First-principles data

compound, case, functional, W-Cl distance at the transition state (a bond that the reaction breaks) [Å], lower bound on the transition state's imaginary frequency [cm-1]
clean Au(111), "reaction WCl5 → WCl4* + Cl* (dissociative adsorption), surface supercell of 1.16 nm²", r²SCAN+rVV10, 3.50, 63